DFT-r2SCAN gives a (11-20) film of MgSc2Au4In (about 12 Å thick ({110} on the underlying cubic axes), with Sn for the outermost In) a near-Fermi-level density of states (DOS, window half-width ≈ 0.2 eV) of 0.510 states/eV per atom.
DFT-HSE06 predicts that the V<sub>5</sub>Cr<sub>3</sub>(110) surface (P4/mmm, tetragonal) (6.1 Å thick layer) has a vacuum work function of 4.9 eV.
DFT-r2SCAN predicts that a substitutional N impurity at the C site (N<sub>C</sub>) in La<sub>5</sub>Pb<sub>3</sub>C (P6<sub>3</sub>/mcm, hexagonal) (sublattice concentration 1/4) has a near-Fermi-level density of states (DOS, window half-width ≈ 0.4 eV) of 0.725 states/eV per atom.
DFT-HSE06 gives the MgY<sub>2</sub>Sc(110) surface (P4mm, tetragonal) (9.9 Å thick layer) (remark: doubtful: it includes the strain energy of another functional's geometry) a surface formation energy of 1.0 J/m^2.